DFT results

formula & symmetry & system & method & result \\
\hline
BaPd$_5$ & #191 & Ag incorporated on the Pd sublattice (6-fold site), 1 of 30 replaced & r2SCAN & average DOS within approximately ±0.4 eV of the Fermi level 0.804 states/eV per atom \\
Hf$_3$Ru$_4$Al & #166 & - & r2SCAN & average DOS within approximately ±0.4 eV of the Fermi level 0.392 states/eV per atom \\
Ru2PtCuAl2 & Cmmm & neutral Ru-on-Cu antisite, 24-atom cell & HSE06 & average DOS within approximately ±0.4 eV of the Fermi level 0.434 states/eV per atom \\
Ti$_3$SiC & #63 & Mo incorporated on the Ti sublattice (14-fold site), 1 of 18 replaced & HISS & average DOS within approximately ±0.4 eV of the Fermi level 0.386 states/eV per atom \\
LaYPS & #160 & - & HSE06 & average DOS within approximately ±0.4 eV of the Fermi level 0.300 states/eV per atom \\
Sn$_5$HgSe$_6$ & #12 & Bi incorporated on the Sn sublattice (site 1 of 3), 1 of 15 replaced & HSE06 & average DOS within approximately ±0.4 eV of the Fermi level 0.153 states/eV per atom \\
Nb$_2$MoRu$_4$Ag & #123 & neutral Mo antisite on the Nb site (8-fold site), 32-atom supercell & GAM & average DOS within approximately ±0.4 eV of the Fermi level 0.762 states/eV per atom \\
4Hc-TaSe2 & P63mc & - & r2SCAN+SOC & average DOS within approximately ±0.4 eV of the Fermi level 0.610 states/eV per atom \\
SnSi$_3$C & #12 & - & optB86b-vdW & average DOS within approximately ±0.4 eV of the Fermi level 0.304 states/eV per atom \\
Zr$_3$Re$_8$Al & #156 & - & r2SCAN & average DOS within approximately ±0.4 eV of the Fermi level 0.700 states/eV per atom \\
dizirconium silicide & #157 & Ga incorporated on the Si sublattice (site 1 of 2), 1 of 9 replaced & HSE06 & average DOS within approximately ±0.4 eV of the Fermi level 0.558 states/eV per atom \\
TiSnPt$_2$Se$_8$ & #2 & - & r2SCAN & average DOS within approximately ±0.4 eV of the Fermi level 0.224 states/eV per atom \\
SrCu$_3$Ge$_2$ & #12 & - & r2SCAN+D3(BJ)+SOC & average DOS within approximately ±0.4 eV of the Fermi level 0.384 states/eV per atom \\
hexagonal Co$_{12}$Mo$_2$TiW & P$\bar{6}$m2, no. 187 & Re replacing Mo, sublattice concentration 1/6 & PBEsol & average DOS within approximately ±0.4 eV of the Fermi level 0.941 states/eV per atom \\
Ti2Co3NiSiGe3 & P1 & - & PBEsol & average DOS within approximately ±0.4 eV of the Fermi level 0.788 states/eV per atom; Ti$_2$Co$_3$NiSi$_4$–Ti$_2$Co$_3$NiGe$_4$ mixing energy (C222 endmembers as reference) 0.789 meV atom⁻¹ \\
CrPdAg$_2$ & #123 & - & r2SCAN & average DOS within approximately ±0.4 eV of the Fermi level 0.464 states/eV per atom; spin polarization near E$_F$ 60.73 %; G$_{VRH}$ 43.46 GPa; VRH Young's modulus 116.2 GPa; second-order elastic constant C$_{11}$ 149.6 GPa; second-order elastic constant C$_{12}$ 107.0 GPa \\
TiTaC & #160 & neutral missing C atom (site 1 of 2), 24-atom supercell & r2SCAN & average DOS within approximately ±0.4 eV of the Fermi level 0.597 states/eV per atom \\
Pt7Cu & Fm-3m & Ni substituting for Cu, 1 in 4 & HSE06 & average DOS within approximately ±0.4 eV of the Fermi level 0.692 states/eV per atom; spin polarization near E$_F$ -31.82 %; largest local spin magnetic moment μ$_{spin}$ 1.408 μB \\
Hf$_4$PtPd & #123 & Al incorporated on the Pt sublattice, 1 of 4 replaced & HSE06 & average DOS within approximately ±0.4 eV of the Fermi level 0.493 states/eV per atom \\
SrAu$_2$ZnSn & #119 & - & r2SCAN-L & average DOS within approximately ±0.4 eV of the Fermi level 0.438 states/eV per atom \\
La$_2$Ir$_3$AgSb$_4$ & #115 & In incorporated on the Ir sublattice (4-fold site), 1 of 12 replaced & HSE12 & average DOS within approximately ±0.4 eV of the Fermi level 0.286 states/eV per atom \\
Zr$_6$RhAs$_2$ & #157 & neutral N interstitial defect, 27-atom supercell & r2SCAN+D3(BJ)-ATM & average DOS within approximately ±0.4 eV of the Fermi level 0.615 states/eV per atom \\
Ba$_2$Au$_4$Ga$_3$Sb & #115 & - & r2SCAN+SOC & average DOS within approximately ±0.4 eV of the Fermi level 0.457 states/eV per atom \\
NbCo$_2$ & #227 & Mn incorporated on the Nb sublattice, 1 of 8 replaced & r2SCAN & average DOS within approximately ±0.4 eV of the Fermi level 1.028 states/eV per atom; spin polarization near E$_F$ -14.36 %; total magnetic moment per cell 29.45 μB; largest local spin magnetic moment μ$_{spin}$ 3.663 μB \\